Calculations on CrMoN$_6$Ti$_4$ (C2/m, No. 12) (+3.6% uniaxial deformation along [100]) with PBEsol yield a V/N of 9.4 A^3/atom.
With PBE, we obtain for InGa5P5As (P3m1) (remark: without LO-TO splitting) a highest phonon wavenumber at q = 0 (without LO–TO splitting) of 368 1/cm.
With PET-MAD-S 1.6 (machine-learned potential), we obtain for HfLa$_2$O$_6$Pb (R$\bar{3}$, No. 148) (under biaxial strain of +3% in the (0001) plane) a V/N of 16.8 A^3/atom.
Calculations on Al$_2$CdHfO$_6$ (P$\bar{3}$m1, No. 164) (under biaxial strain of +3% in the (0001) plane) with LDA yield a computed minimum direct band gap of 1.778 eV.
With r²SCAN, we obtain for Ti3Mo5N8 (Pmm2) (+1.5% uniaxial strain along [001]) a d$_{max}$ from Ti to its first coordination shell of 2.213 Å and a mean strain normal to the load axis of -0.325 %.
With PBE, we obtain for HfS$_2$ (P2$_1$/c, No. 14) an energy relative to the P42/nmc phase of -176.1 meV atom⁻¹.
With r2SCAN0, we obtain for HfO$_6$Pb$_2$Ti (R3m, No. 160) a computed minimum direct band gap of 5.321 eV.
Calculations on As$_4$Mo$_2$TaW (P$\bar{6}$m2, No. 187) with PBEsol yield a crystallographic density D$_x$ of 8.788 g cm⁻³, a mean nearest-neighbor separation of 2.470 Å, a cell length a of 4.283 Å, a lattice parameter c of 10.19 Å and an average As-site bond length (5 nearest neighbors) of 2.503 Å.